DFT results

Compound & Space group & Theory & Remark & Alloy formation enthalpy from the C2/m parent compounds PoSe$_{2}$ and PoS$_{2}$ [meV/atom] \\
\hline
Po$_{3}$SeS$_{5}$ & P1, No. 1 & SCAN & doubtful: it includes the strain energy of another functional's geometry & 2.757 \\